Calculated properties

formula, space group, case, method, remark, result
Ti2AlN, P63/mmc, "boron trapped by the titanium vacancy, B coordinated by 4 Al and 5 Ti, one Al displaced from its own site onto the Ti sublattice, vacancy formation energy included, B supplied by B2H6 with H2 released, removed Ti referenced to elemental Ti", r2SCAN+rVV10 on rescaled r2SCAN geometries, not checked against measurements, solution energy E_sol excluding zero-point energy 4.26 eV; ZPE-corrected solution energy (ZPE from r2SCAN) 3.86 eV
outward hopping of S atoms at the CoAl(110) surface with Al/Co termination, -, "1.5 S nm⁻², emergence from the most stable subsurface site (2.15–4.3 Å deep) to the most stable surface site", RPBE on rescaled rev-vdW-DF2 geometries, "not checked against measurements; magnetic, but relaxed without spin; metastable, as a structure with a displaced host atom lies lower; the saddle leads to a state with a displaced host atom; not the effective barrier, as the route passes a lower minimum that would trap the atom", ETS − EIS without zero-point energy 1.19 eV
polar orthorhombic (Pca21) ZrO2 with La on 12.5% of the cation sites and Mo on 6.25% of the cation sites, -, "stress-free, one quasi-random Zr26La4Mo2O64 cell, uniform polarization reversal with oxygen crossing the cation planes, through Pbcm", r2SCAN+rVV10, -, volume per cation site (TS) 34.60 Å3; calculated band gap Eg (at the transition state) 1.69 eV
a free-standing (001) film of 6 cation layers cut from monoclinic (P21/c) Hf0.5Zr0.5O2, -, "Hf and Zr in alternate planes, 2×1 cell, bare, doped with 2 Gd for Hf and 1 O vacancy per 53 Å² cell, dopants in the outermost cation layer at the face with the lower vacuum level before doping", one-shot HSE06 on r2SCAN+rVV10 orbitals and geometries, not checked against measurements; the k-mesh can miss a band edge; 4f levels left out, "ionization potential, face with the higher vacuum level before doping 8.62 eV; IP (face with the lower vacuum level prior to doping) 7.39 eV; χ, face with the higher vacuum level pre-doping 3.66 eV; EA of the face with the lower vacuum level before doping 2.43 eV; calculated band gap Eg (counting any surface states) 4.96 eV"